Q: What does DFT-PBEsol give for GdAsO4 (gadolinium orthoarsenate) (I4_1/a)?
A: The lattice constant a is 5.033 Å, the lattice constant c is 11.28 Å, the density is 6.881 g/cm³ and the mean distance to the nearest neighbour is 1.817 Å.

Q: What does DFT-r2SCAN give for ordered In0.875Al0.125Sb (Pmm2) (-1.5% uniaxial strain along [001]) (remark: doubtful: the cell's symmetry or starting geometry may have kept it from a lower structure)?
A: The lattice constant a is 5.743 Å, the lattice constant b is 5.977 Å, the lattice constant c is 12.69 Å, the mean distance to the nearest neighbour is 2.990 Å, the shortest distance from In to its first shell of neighbours is 2.996 Å and the longest distance from In to its first shell of neighbours is 3.759 Å.

Task: estimate the DFT-r2SCAN result for Y7Ni2TeSe (Imm2) (-1% uniaxial strain along [001]).
Answer: lattice constant a 3.871 Å, lattice constant b 15.40 Å, lattice constant c 9.415 Å, density 5.598 g/cm³, mean distance to the nearest neighbour 2.898 Å and shortest distance from Se to its first shell of neighbours 3.015 Å

Q: What does DFT-r2SCAN give for Zr3Pd2Si4 (C2/m)?
A: The lattice constant a is 10.19 Å, the lattice constant b is 3.973 Å, the lattice constant c is 7.891 Å, the density is 6.637 g/cm³, the mean distance to the nearest neighbour is 2.497 Å and the β of the conventional cell is 110.3 °.

Q: What does DFT-r2SCAN give for AuCu3 (I4/mmm) (+4.5% uniaxial strain along [001])?
A: The lattice constant a is 3.678 Å, the lattice constant c is 7.805 Å, the density is 12.19 g/cm³, the mean distance to the nearest neighbour is 2.601 Å, the shortest distance from Cu to its first shell of neighbours is 2.601 Å and the longest distance from Cu to its first shell of neighbours is 2.681 Å.

Q: What does DFT-PBEsol give for Fe5Al2Si (Fmmm)?
A: The lattice constant a is 5.552 Å, the lattice constant b is 5.556 Å, the lattice constant c is 11.22 Å, the density is 6.931 g/cm³ and the mean distance to the nearest neighbour is 2.388 Å.

Task: estimate the DFT-r2SCAN result for YNi4B (P6/mmm) (+1% biaxial strain in the (0001) plane).
Answer: lattice constant a 5.000 Å, lattice constant c 6.835 Å, density 7.507 g/cm³, mean distance to the nearest neighbour 2.239 Å, shortest distance from B to its first shell of neighbours 2.022 Å and longest distance from B to its first shell of neighbours 2.022 Å

Task: estimate the DFT-PBEsol result for MnCu2TeO6 (R3).
Answer: lattice constant a 5.186 Å, lattice constant c 13.44 Å, density 6.458 g/cm³, mean distance to the nearest neighbour 1.935 Å and longest distance from Mn to its first shell of neighbours 1.961 Å

Task: estimate the DFT-r2SCAN result for L12 Ni3Ge (Pm-3m).
Answer: lattice constant a 3.533 Å, density 9.368 g/cm³ and mean distance to the nearest neighbour 2.498 Å
In the lab, Ni3Ge (Pm-3m) shows a = 3.567 Å (Cu3Au type).

Task: estimate the DFT-PBEsol result for Ag8Sn3 (C2/m).
Answer: lattice constant a 9.290 Å, lattice constant b 4.160 Å, lattice constant c 10.82 Å, density 9.969 g/cm³, mean distance to the nearest neighbour 2.913 Å and β of the conventional cell 103.7 °

Q: What does rev-vdW-DF2 give for RuCu2O5 (I4mm) (-2.4% biaxial strain in the (001) plane)?
A: The lattice constant a is 5.294 Å, the density is 3.897 g/cm³, the mean distance to the nearest neighbour is 1.841 Å, the shortest distance from Cu to its first shell of neighbours is 1.896 Å, the longest distance from Cu to its first shell of neighbours is 1.897 Å and the strain normal to the (001) plane is 3.329 %.

Q: What does DFT-r2SCAN give for Zr2WRu3Si3 (Amm2)?
A: The lattice constant a is 3.734 Å, the lattice constant b is 10.97 Å, the lattice constant c is 6.670 Å, the density is 9.159 g/cm³ and the mean distance to the nearest neighbour is 2.528 Å.

Q: What does DFT-PBEsol give for K3AsP2 (C2/c) (+0.8% uniaxial strain along [100])?
A: The lattice constant a is 9.722 Å, the lattice constant b is 9.736 Å, the density is 2.188 g/cm³, the mean distance to the nearest neighbour is 2.729 Å, the shortest distance from K to its first shell of neighbours is 3.221 Å and the mean transverse strain is -0.381 %.

Q: What does r2SCAN+D3(BJ) give for NbS2 (niobium disulphide) (R-3m)?
A: The lattice constant a is 3.370 Å, the lattice constant c is 18.13 Å, the density is 4.385 g/cm³, the mean distance to the nearest neighbour is 2.473 Å, the shortest distance from S to its first shell of neighbours is 2.473 Å and the longest distance from S to its first shell of neighbours is 2.473 Å.
As measured, NbS2 (rhombohedral, R3m) has a density of 4.4 g/cm³ (298 K).

Task: estimate the r2SCAN+rVV10 result for ordered Sn0.5Ge0.5Se0.5Te0.5 (R3m).
Answer: lattice constant a 4.190 Å, lattice constant c 42.98 Å, density 6.068 g/cm³ and mean distance to the nearest neighbour 2.844 Å

Q: What does DFT-PBEsol give for HgAl4Sb4Te (R3m)?
A: The lattice constant a is 4.397 Å, the lattice constant c is 54.19 Å, the density is 5.069 g/cm³ and the mean distance to the nearest neighbour is 2.671 Å.

Q: What does r2SCAN+D3(BJ) give for VPtS3Se (P3m1) (spins ferromagnetic)?
A: The lattice constant a is 3.456 Å, the lattice constant c is 11.11 Å, the density is 6.088 g/cm³ and the mean distance to the nearest neighbour is 2.398 Å.

Q: What does DFT-r2SCAN give for TiGeO4 (C2/m) (C2/m order with 25% unlike pairs)?
A: The lattice constant a is 10.05 Å, the lattice constant b is 3.772 Å, the lattice constant c is 7.473 Å, the density is 4.666 g/cm³, the mean distance to the nearest neighbour is 1.897 Å and the β of the conventional cell is 112.1 °.

Q: What does DFT-r2SCAN give for Ba3TaO6 (C2/m)?
A: The lattice constant a is 10.64 Å, the lattice constant b is 6.164 Å, the lattice constant c is 6.355 Å, the density is 6.549 g/cm³, the mean distance to the nearest neighbour is 2.190 Å and the β of the conventional cell is 123.1 °.

Task: estimate the DFT-r2SCAN result for MgRuIn (Amm2).
Answer: lattice constant a 4.415 Å, lattice constant b 3.360 Å, lattice constant c 13.77 Å, density 7.810 g/cm³, mean distance to the nearest neighbour 2.768 Å and shortest distance from In to its first shell of neighbours 2.783 Å

Q: What does DFT-r2SCAN give for AgIn (Pm-3m)?
A: The lattice constant a is 3.461 Å, the density is 8.923 g/cm³ and the mean distance to the nearest neighbour is 2.997 Å.

Q: What does DFT-HSE06 give for CaSn2S3 (I4/mmm)?
A: The lattice constant a is 4.089 Å, the lattice constant c is 17.43 Å, the density is 4.260 g/cm³ and the mean distance to the nearest neighbour is 2.847 Å.

Task: estimate the DFT-r2SCAN result for BaCu3InS4 (Ama2).
Answer: lattice constant a 10.56 Å, lattice constant b 10.76 Å, lattice constant c 6.681 Å, density 4.997 g/cm³ and mean distance to the nearest neighbour 2.408 Å

Task: estimate the DFT-PBEsol result for Cu2GeSeS2 (Cc).
Answer: lattice constant a 6.514 Å, lattice constant b 11.32 Å, lattice constant c 6.519 Å, density 5.012 g/cm³, mean distance to the nearest neighbour 2.263 Å and β of the conventional cell 109.1 °